crystal & symmetry & method & result \\
\hline
AgCuNiSn & Pmmm & DFT-PBEsol & D(E) averaged from about 0.2 eV below to about 0.2 eV above E$_{F}$ 0.441 states/eV per atom; average v$_{F}$ 6.816 10⁵ m/s \\
Sc$_{2}$Ti$_{2}$BiSb & I4mm & DFT (r2SCAN) & D(E) averaged from about 0.2 eV below to about 0.2 eV above E$_{F}$ 1.095 states/eV per atom; G$_{VRH}$ 48.06 GPa; isotropic Young's modulus in the Voigt–Reuss–Hill (VRH) scheme 122.6 GPa; single-crystal elastic constant C11 129.4 GPa; single-crystal elastic constant C12 70.19 GPa; single-crystal elastic constant C13 63.19 GPa \\